{"formula": "4H-carborundum", "case": "fluorine–nitrogen complex (F_{C}–N_{C}), 4H polytype, charge -1, C1 symmetry, atom: the defect's N, with 3 Si as neighbours", "xc": "r2SCAN", "on-site force constant (stiffest axis, with all other atoms held) [eV/Å²]": 34.8, "on-site force constant (middle axis, with all other atoms held) [eV/Å²]": 26.0, "on-site force constant (softest axis, with all other atoms held) [eV/Å²]": 13.1}
{"formula": "diamond-cubic Ge", "sg": "Fd-3m", "case": "N on Ge's site next to interstitial O, at the measured lattice, charge +1, Cs symmetry, atom: the defect's O, with 2 Ge as neighbours", "xc": "r2SCAN", "on-site force constant (stiffest axis, with all other atoms held) [eV/Å²]": 38.6, "on-site force constant (middle axis, with all other atoms held) [eV/Å²]": 6.76, "on-site force constant (softest axis, with all other atoms held) [eV/Å²]": 0.87}
{"formula": "hafnium dioxide", "sg": "Pca21", "case": "aluminum–silicon complex (Al_{Hf}–Si_{Hf}), charge -1, C1 symmetry, atom: the defect's Si, with 4 O as neighbours", "xc": "r2SCAN", "on-site force constant (stiffest axis, with all other atoms held) [eV/Å²]": 43.7, "on-site force constant (middle axis, with all other atoms held) [eV/Å²]": 39.9, "on-site force constant (softest axis, with all other atoms held) [eV/Å²]": 30.7}
{"formula": "cubic yttrium(III) oxide", "case": "aluminum–oxygen complex (Al_{Y}–O_{i}), charge -2, C1 symmetry, atom: the defect's Al, with 4 O as neighbours", "xc": "r2SCAN", "on-site force constant (stiffest axis, with all other atoms held) [eV/Å²]": 25.3, "on-site force constant (middle axis, with all other atoms held) [eV/Å²]": 24.7, "on-site force constant (softest axis, with all other atoms held) [eV/Å²]": 23.0}